First-principles data

[r²SCAN] Ag3Au2Cu2 (Cmmm, #65), (110) face, 12.0 Å film: work function = 4.41 eV
[LDA] BaGa2MgZn (I-4m2, #119), (100) face, 6.8 Å film: work function = 2.81 eV
[r²SCAN] Fe4Ir5V4 (I4/m, #87), (100) face, 4.7 Å film (remark: doubtful): work function = 4.41 eV
[HSE06] YScCu, (110) film, about 12 Å thick (on the ordered crystal's own axes), with Ag for the outermost Cu: work function = 3.18 eV
[LDA] Mo2GaC MAX phase (P63/mmc), (10-10) surface, 13.1 Å film: work function = 4.47 eV
[r2SCAN+SOC] Ti2Ga3 (P4/m), (110) surface, 17.6 Å film: work function = 3.75 eV
[HISS] Bi2OSc4 (I4/mmm, #139), (100) face, 8.6 Å film: work function = 3.50 eV
[HSE06] AgInLaSr, (110) slab, about 8 Å thick, with Zn for the outermost In: work function = 2.79 eV
[HSE06] ScZrIn (I4mm), (100) surface, 4.9 Å film: work function = 3.33 eV
[HISS] Mo5Nb4Ta (P4/mmm, #123), (110) face, 9.0 Å film: work function = 4.65 eV
[r²SCAN] body-centered tetragonal gallium, (110) face, 14.0 Å film: work function = 4.38 eV; vs observed: Ga (Cmce): work function 4.12 eV (photoelectric)
[TASK] Ni3Ge2 (R-3m), (0001) surface, 12.2 Å film: work function = 4.47 eV
[HSE06] Ta3Ga2N (P4132), (001) surface, 5.2 Å film: work function = 3.74 eV
[vdW-DF-cx] Fe3Ga2 (R-3m, #166), (11-20) face, 8.1 Å film: work function = 4.57 eV
[PBEsol] CoPt2Rh6, (100) slab, about 11 Å thick (on the ordered crystal's own axes), with Cu for the outermost Rh: work function = 4.83 eV
[r²SCAN] VPt5Ni6 (Immm), (001) surface, 5.6 Å film (remark: doubtful): work function = 5.12 eV
[r2SCAN+D3(BJ)-ATM] NbSe6Zr2, 2D slab: work function = 5.18 eV
[BEEF-vdW] Al5BaPd2 (Immm, #71), (010) face, 7.3 Å film: work function = 3.74 eV
[TASK] Au3GeSc4 (R-3m, #166), (10-10) face, 6.8 Å film: work function = 2.86 eV
[HSE06] Al2Co3Mo3 (R32, #155), (10-10) face, 4.0 Å film: work function = 4.19 eV
[r2SCAN+SOC] Au2GaSn2 (Cmc21, #36), (010) face, 19.4 Å film: work function = 4.34 eV
[PBEsol] Au2Nb (P6/mmm, #191), (10-10) face, 4.0 Å film: work function = 5.46 eV
[r²SCAN] Au4CuPd3 (C2/m, #12), (010) face, 6.0 Å film: work function = 5.28 eV
[optB86b-vdW] Ni2AgSi, (110) film, about 8 Å thick (on the ordered crystal's own axes), with Au for the outermost Ag: work function = 4.98 eV
[r2SCAN+SOC] Al2Ca2Ga (C2/m, #12), (010) face, 8.9 Å film: work function = 3.51 eV
[PBEsol] AsRuTe (P21/c, #14), (001) face, 11.7 Å film (remark: doubtful): work function = 4.64 eV
[r²SCAN] CoPt3Ni2 (C2/m), (100) surface, 12.9 Å film: work function = 5.02 eV
[r2SCAN+rVV10] Se4Sn3 (C2/m, #12), (001) face, 18.6 Å film: work function = 5.08 eV
[PBEsol] Hf5N4 (I4/m, #87), (100) face, 14.2 Å film: work function = 2.85 eV
[PBEsol] Ga3PtRu2 (P4/mmm, #123), (110) face, 8.6 Å film: work function = 4.96 eV
[r2SCAN+D3(BJ)] gold difluoride (AuF2) (Cmce, #64), 2D slab, 2 layers: work function = 6.23 eV
[r²SCAN] HfSi4Ti (Pmma, #51), (110) face, 7.6 Å film: work function = 4.25 eV